Calculated properties

Calculations on ordered Ta0.75Nb0.25SiC2 in I-4m2 with r2SCAN+rVV10 yield a density of states N(E) averaged over approximately E_F ± 0.4 eV of 0.505 states/eV per atom.

With r²SCAN, we obtain for a neutral Si-site vacancy (VSi) (next to 5 Ge, 3 Mo and 2 W) in ordered W0.5Mo0.5GeSi in Cm (36 atoms/cell) a density of states N(E) averaged over approximately E_F ± 0.4 eV of 0.316 states/eV per atom.

Calculations on CV2 in P-3m1 with WC yield a density of states N(E) averaged over approximately E_F ± 0.4 eV of 0.604 states/eV per atom.

Calculations on C substituting for N (next to 4 Nb and 2 Ta) in TaNbN2 in Pmm2 (25% C) with GGA-PBE yield a density of states N(E) averaged over approximately E_F ± 0.4 eV of 0.339 states/eV per atom.

With GGA-PBE, we obtain for Zn substituting for In in Heusler LuCu2In in Fm-3m (1 in 8) (remark: doubtful) a density of states N(E) averaged over approximately E_F ± 0.4 eV of 0.367 states/eV per atom.

With optB88-vdW, we obtain for TiHfCN in R3m a density of states N(E) averaged over approximately E_F ± 0.4 eV of 0.294 states/eV per atom.

Calculations on Zn substituting for Ru in Ru in Fm-3m (1 in 27) with GGA-PBEsol yield a density of states N(E) averaged over approximately E_F ± 0.4 eV of 0.986 states/eV per atom.

Calculations on Fe6SnGe2Si3 in P3m1 with WC yield a density of states N(E) averaged over approximately E_F ± 0.4 eV of 0.857 states/eV per atom, a spin polarization around the Fermi energy of -60.55 % and a maximum site-projected spin moment of 1.139 μ_B.